Calculated properties

Within DLPNO-CCSD(T)/CBS//B3LYP-D4 plus ωB97M-V/SMD solvation with no outer waters and a literature proton hydration energy, [TiF3(OH)(H2O)2] = [TiF3(OH)2]⁻ + H2O + H⁺ in water (remark: the same calculation in ωB97M-V/SMD missed its lab check; the method's mean absolute error on like measurements is 4.4 log units) is found to have an ionisation constant pKa at 25 °C of 4.9.

the CFClI + I⁻ channel of DEA to gaseous CFClI2 was studied in CCSD(T)//ωB97X-D3(BJ) (remark: not checked against measurements), where its E_th (thermochemical, 0 K) equals -1.12 eV.

the gas-phase reaction Ga(dmap)3 + H2O → Ga(OH)(dmap)2 + Hdmap (dmap: 1-dimethylamino-2-propoxo) was studied in ωB97M-V//PBE0-D3(BJ) (remark: not checked against measurements; the barrier from the reactants' complex may be much higher), where its enthalpy of activation at 298 K (one step, relative to separated reactants) equals 11.4 kJ mol⁻¹, its Δ‡G (one step, 298 K, 1 bar, from separated reactants) equals 65 kJ mol⁻¹, its Δ‡G (one step, 500 K, 1 bar, from separated reactants) equals 100 kJ mol⁻¹ and its Δ‡G (one step, 700 K, 1 bar, from separated reactants) equals 135 kJ mol⁻¹.

The reaction O-[C3H9Si]* + MoOF4 → O-MoOF3* + [C3H9Si]F at a full inhibitor layer of (dimethylamino)trimethylsilane (bound by SiMe3(NMe2) + H* → SiC3H9* + C2H7N; 2.8 per nm²) on amorphous SiO2 with 4.1 OH per nm² (1.45 nm² cell) was studied in HSE06-D3(BJ)//r²SCAN+rVV10 (remark: not checked against measurements; one patch of a glass that a learned potential made; the slab has a lower form), where its reaction energy with the products still adsorbed, referenced to the separated reactants equals -0.85 eV.

Within PBE0-D3(BJ)//ωB97X-D3(BJ), the gas-phase dissociative electron attachment e⁻ + SiH3(iPr-amd) → SiH2(iPr-amd) + H⁻ (iPr-amd: N,N'-diisopropylacetamidinato) (remark: not checked against measurements) is found to have an E_th (thermochemical, 0 K) of 2.95 eV.

Ta-doped anatase TiO2 (4 Ta on Ti sites and 1 Ti vacancy per 12 formula units) (minimum-energy configuration among those examined, at zero applied stress) was studied in LDA (remark: the same calculation in r2SCAN+rVV10 missed its lab check; the rutile cell can't hold a distortion that may lower it; these methods wrongly put other TiO2 phases below rutile), where its energy with the rutile phase taken as zero equals -21.4 meV per formula unit.

The As(Zr) defect in monoclinic ZrO2 (defect charge -1, concentration 1e20 cm⁻³, carrier-phonon scattering not included) was studied in HSE06 (partly with r²SCAN force constants) + T-matrix and Boltzmann transport (remark: the same calculation in r2SCAN missed its lab check on dopants that give free carriers; the defect's scattering is probably a little low; the host's anharmonic force constants fit less well than usual), where its average defect scattering rate of 1.5 THz phonons from the force-constant difference alone equals 0.86 ns⁻¹, its average defect scattering rate of 2 THz phonons from the force-constant difference alone equals 3.2 ns⁻¹, its average defect scattering rate of 3 THz phonons from the force-constant difference alone equals 30 ns⁻¹, its average defect scattering rate of 4 THz phonons from the force-constant difference alone equals 73 ns⁻¹, its average defect scattering rate of 6 THz phonons from the force-constant difference alone equals 78 ns⁻¹ and its average defect scattering rate of 8 THz phonons from the force-constant difference alone equals 100 ns⁻¹.

Within harmonic transition-state theory on rev-vdW-DF2, CH3C(CH)CH3* → CH3C(C)CH3* + H* on Ru(10-15) (remark: this method missed its lab check on barriers) is found to have a log10 of the rate constant of the forward reaction in s⁻¹ at 200 °C of 10.8, a log10 of the rate constant of the forward reaction in s⁻¹ at 300 °C of 11.2, a log10 of the rate constant of the forward reaction in s⁻¹ at 400 °C of 11.5 and a common logarithm of the rate constant of the back reaction in s⁻¹ per site, at 300 °C and unit coverages of 5.2.

Within LAK ΔSCF on r²SCAN geometries, an O atom (neighbours Ga at 1.78 Å (which has 3 O), Ga at 1.90 Å (4 O), In at 2.26 Å (5 O); 2.83 Å from the defect) at an O vacancy (charge +2; the missing O was bonded to 1 In, 1 Ga and 2 Zn; nearest metals In at 2.2 Å, Ga at 2.4 Å, Zn at 2.4 Å, Zn at 2.5 Å and In at 3.6 Å) in amorphous phase of InGaZnO4 (270 K/ps quench) (remark: not checked against measurements; a learned potential made the glass; without the cell's charged background, about 0.2 eV higher per unit of positive charge) is found to have an O 1s binding energy relative to the average for oxygen in the defect-free film of 1.32 eV.

The reaction BH* → B* + H* (decomposition of an adsorbed fragment; the group's H moves to a surface Si atom that is two bonds from its site) bridging the two atoms of one dimer (Si and Si) on otherwise clean Si(001)-(2×1) surface (2.36 nm² surface cell) was studied in r²SCAN+rVV10, where its transition-state interatomic distance of the H–Si bond made in the reaction equals 1.63 Å, its TS bond length of the B–H bond that is cleaved equals 2.01 Å and its lower bound on the imaginary mode frequency at the first-order saddle point equals 849 cm-1.

A surface Zn atom (bonded to 3 O, and to O of the adsorbate; 1.3 Å below the adsorbate-free surface's top heavy atom) beside intact adsorbed MeOH on hydroxylated wz-ZnO(0001) (5.6 μ-OH nm⁻²) (areal coverage of 0.92 per square nanometer) was studied in r²SCAN ΔSCF on r²SCAN+rVV10 geometries (remark: the slab has an unscreened polarization field; a bond of the surface opens), where its Zn 2p3/2 final-state shift vs. the substrate line equals 0.20 eV.

the gas-phase reaction HfCpCl3 + Si(CH3)(OSiH3)3 → Hf(CH3)Cl3 + Si(OSiH3)3(cyclo[CHCHCHCHCH]) (second reactant: a molecular model of a methyl; surface modeled: a low-k organosilicate) was studied in ωB97M-V//ωB97X-D3(BJ) (remark: another of the model's groups binds in the highest saddle, which may lie too low), where its Eckart transmission coefficient for the highest-energy transition state at 100 °C equals 1, its Eckart transmission coefficient for the highest-energy transition state at 200 °C equals 1, its Eckart transmission coefficient for the highest-energy transition state at 300 °C equals 1 and its Eckart transmission coefficient for the highest-energy transition state at 400 °C equals 1.